Computed values

PW91 run on tin selenide (SnSe), nanosheet, isotropic in-plane strain of +1.5% finished: ionization potential (IP) = 4.61 eV